{"formula": "Nb1 W14 Zr1", "sg": "Cmmm, #65", "xc": "r2SCAN meta-GGA", "bandwidth of hyperbolic dispersion [eV]": 0.00, "mean imaginary part of the interband dielectric function from 800 to 2500 nm": 34}
{"formula": "B2 Ge1 Ni5", "sg": "I4/mcm, #140", "xc": "r2SCAN meta-GGA", "bandwidth of hyperbolic dispersion [eV]": 0.00, "mean imaginary part of the interband dielectric function from 800 to 2500 nm": 39}
{"formula": "Ba2 Bi5 Ni1", "sg": "I4mm, #107", "xc": "r2SCAN+rVV10", "bandwidth of hyperbolic dispersion [eV]": 0.00, "mean imaginary part of the interband dielectric function from 800 to 2500 nm": 40}
{"formula": "As2 Co2 Eu1", "sg": "I4/mmm, #139", "xc": "r2SCAN meta-GGA", "bandwidth of hyperbolic dispersion [eV]": 0.00, "mean imaginary part of the interband dielectric function from 800 to 2500 nm": 30}
{"formula": "Ni5 Y2 Zn12", "sg": "R-3m, #166", "xc": "r2SCAN meta-GGA", "bandwidth of hyperbolic dispersion [eV]": 0.00, "mean imaginary part of the interband dielectric function from 800 to 2500 nm": 54}
{"formula": "Ba1 Cu1 Pd1 Si2", "sg": "I-4m2, #119", "xc": "r2SCAN meta-GGA", "bandwidth of hyperbolic dispersion [eV]": 0.00, "mean imaginary part of the interband dielectric function from 800 to 2500 nm": 19}
{"formula": "Ag1 Pt1 Sc2", "sg": "P4/mmm, #123", "xc": "r2SCAN meta-GGA", "bandwidth of hyperbolic dispersion [eV]": 0.00, "mean imaginary part of the interband dielectric function from 800 to 2500 nm": 13}
{"formula": "Ag1 Ir2 Y4", "sg": "R-3m, #166", "xc": "r2SCAN meta-GGA", "bandwidth of hyperbolic dispersion [eV]": 0.00, "mean imaginary part of the interband dielectric function from 800 to 2500 nm": 21}
{"formula": "Ir5 Ta1 Zr6", "sg": "Cmmm, #65", "xc": "r2SCAN meta-GGA", "bandwidth of hyperbolic dispersion [eV]": 0.00, "mean imaginary part of the interband dielectric function from 800 to 2500 nm": 50}
{"formula": "Al1 Pt1 Sm1", "sg": "Pnma, #62", "xc": "r2SCAN meta-GGA", "bandwidth of hyperbolic dispersion [eV]": 0.00, "mean imaginary part of the interband dielectric function from 800 to 2500 nm": 42}
{"formula": "B2 Na1 Pt6 Sr1", "sg": "P6/mmm, #191", "xc": "r2SCAN meta-GGA", "bandwidth of hyperbolic dispersion [eV]": 0.00, "mean imaginary part of the interband dielectric function from 800 to 2500 nm": 30}
{"formula": "Mg4CuAu2", "sg": "R-3m", "xc": "r2SCAN meta-GGA", "bandwidth of hyperbolic dispersion [eV]": 0.00, "mean imaginary part of the interband dielectric function from 800 to 2500 nm": 48}
{"formula": "Sr2CaPd2", "sg": "Immm", "xc": "r2SCAN meta-GGA", "bandwidth of hyperbolic dispersion [eV]": 0.00, "mean imaginary part of the interband dielectric function from 800 to 2500 nm": 25}
{"formula": "Ca1 Pd5", "sg": "P6/mmm, #191", "xc": "r2SCAN meta-GGA", "bandwidth of hyperbolic dispersion [eV]": 0.00, "mean imaginary part of the interband dielectric function from 800 to 2500 nm": 39}
{"formula": "Cu1 Hf1 Ti4", "sg": "P4/mmm, #123", "xc": "r2SCAN meta-GGA", "bandwidth of hyperbolic dispersion [eV]": 0.00, "mean imaginary part of the interband dielectric function from 800 to 2500 nm": 50}
{"formula": "Ba1 Ge3 Pd5", "sg": "Cmcm, #63", "xc": "r2SCAN meta-GGA", "bandwidth of hyperbolic dispersion [eV]": 0.00, "mean imaginary part of the interband dielectric function from 800 to 2500 nm": 40}
{"formula": "Cu1 Pt5 Sc4", "sg": "P4/mmm, #123", "xc": "r2SCAN meta-GGA", "bandwidth of hyperbolic dispersion [eV]": 0.00, "mean imaginary part of the interband dielectric function from 800 to 2500 nm": 23}
{"formula": "C1 Ga1 N1 Nb3", "sg": "P-3m1, #164", "xc": "r2SCAN meta-GGA", "bandwidth of hyperbolic dispersion [eV]": 0.00, "mean imaginary part of the interband dielectric function from 800 to 2500 nm": 42}
{"formula": "Ba1 Cu1 Ge1 Ni1", "sg": "R3m, #160", "xc": "r2SCAN meta-GGA", "bandwidth of hyperbolic dispersion [eV]": 0.13, "mean imaginary part of the interband dielectric function from 800 to 2500 nm": 25}
{"formula": "As2 Hf1 Sr1", "sg": "R3m, #160", "xc": "r2SCAN+rVV10", "bandwidth of hyperbolic dispersion [eV]": 0.12, "mean imaginary part of the interband dielectric function from 800 to 2500 nm": 11}
{"formula": "La1 Ni1 Rh1 Sb1 Sn1", "sg": "P4/nmm, #129", "xc": "r2SCAN meta-GGA", "bandwidth of hyperbolic dispersion [eV]": 0.00, "mean imaginary part of the interband dielectric function from 800 to 2500 nm": 32}
{"formula": "In1 Nb2 Ta1", "sg": "P4/mmm, #123", "xc": "r2SCAN meta-GGA", "bandwidth of hyperbolic dispersion [eV]": 0.00, "mean imaginary part of the interband dielectric function from 800 to 2500 nm": 47}
{"formula": "LaZn2Al", "sg": "Amm2", "xc": "r2SCAN meta-GGA", "bandwidth of hyperbolic dispersion [eV]": 0.00, "mean imaginary part of the interband dielectric function from 800 to 2500 nm": 46}
{"formula": "Zr4RhZn3", "sg": "P4/mmm", "xc": "r2SCAN meta-GGA", "bandwidth of hyperbolic dispersion [eV]": 0.00, "mean imaginary part of the interband dielectric function from 800 to 2500 nm": 37}
{"formula": "Au1 Ir3 Sb4 Sr2", "sg": "P-4m2, #115", "xc": "r2SCAN meta-GGA", "bandwidth of hyperbolic dispersion [eV]": 0.00, "mean imaginary part of the interband dielectric function from 800 to 2500 nm": 30}
{"formula": "Ga3 Ge1 La2 Pt4", "sg": "P-4m2, #115", "xc": "r2SCAN meta-GGA", "bandwidth of hyperbolic dispersion [eV]": 0.00, "mean imaginary part of the interband dielectric function from 800 to 2500 nm": 42}
{"formula": "Cu1 Ir3 La2 Sn4", "sg": "P-4m2, #115", "xc": "r2SCAN meta-GGA", "bandwidth of hyperbolic dispersion [eV]": 0.00, "mean imaginary part of the interband dielectric function from 800 to 2500 nm": 39}
{"formula": "Pd3 Rh1 Sb4 Sr2", "sg": "P-4m2, #115", "xc": "r2SCAN meta-GGA", "bandwidth of hyperbolic dispersion [eV]": 0.00, "mean imaginary part of the interband dielectric function from 800 to 2500 nm": 32}
{"formula": "Ba1 Ni6 P2", "sg": "P4/mmm, #123", "xc": "r2SCAN meta-GGA", "bandwidth of hyperbolic dispersion [eV]": 0.00, "mean imaginary part of the interband dielectric function from 800 to 2500 nm": 40}
{"formula": "Au3 Pd1 Sc4", "sg": "Pmmm, #47", "xc": "r2SCAN meta-GGA", "bandwidth of hyperbolic dispersion [eV]": 0.00, "mean imaginary part of the interband dielectric function from 800 to 2500 nm": 14}
{"formula": "P1 Sb2 Zr6", "sg": "P-62m, #189", "xc": "r2SCAN meta-GGA", "bandwidth of hyperbolic dispersion [eV]": 0.00, "mean imaginary part of the interband dielectric function from 800 to 2500 nm": 34}
{"formula": "Cu4 Ir1 Sc5", "sg": "P4/mmm, #123", "xc": "r2SCAN meta-GGA", "bandwidth of hyperbolic dispersion [eV]": 0.00, "mean imaginary part of the interband dielectric function from 800 to 2500 nm": 23}